| Crystal | Space group | Case | Functional | Result |
|---|---|---|---|---|
| Si | Fd-3m | interstitial W at the 30° Shockley partial, Burgers vector 1/6⟨112⟩, line along ⟨110⟩, glide plane (111), core structure: glide set, with its core atoms paired along the line, one defect per 15.4 Å of line | r2SCAN | distance from W to its nearest atom (in the bulk, charge 0) 2.44 Å; Löwdin charge of W (in the bulk, charge 0) 0.04 e; relaxation volume (in the bulk, charge 0) 2.5 Å³ |
| Ta | Im3̄m | W solute substituting for Ta at the edge dislocation with Burgers vector 1/2⟨111⟩, b = 1/2⟨111⟩, ξ ∥ ⟨112⟩, (110) glide plane, defect repeated periodically every 8.0 Å along the line | PBEsol | distance from W to its nearest atom (at the core) 2.66 Å; Löwdin charge of W (at the core) 0.12 e; distance of its best site from the core's centre 3.1 Å; excess Voronoi volume of its best site in the clean core -3.8 % |
| Cu | Fm3̄m | W solute substituting for Cu at the edge dislocation with Burgers vector 1/2⟨110⟩, b = 1/2⟨110⟩, ξ ∥ ⟨112⟩, (111) glide plane, defect repeated periodically every 8.7 Å along the line | PBEsol | distance from W to its nearest atom (at the core) 2.54 Å; Löwdin charge of W (at the core) -0.57 e; distance of its best site from the core's centre 5.1 Å; excess Voronoi volume of its best site in the clean core 3.7 % |
| Zr | P63/mmc | W on Zr's site at the I2 stacking fault on (0001) | r2SCAN | distance from W to its nearest atom (on the site nearest the fault plane) 3.078 Å; distance from W to its nearest atom (far from the fault) 3.023 Å; relaxation volume (far from the fault) -10.0 Å³ |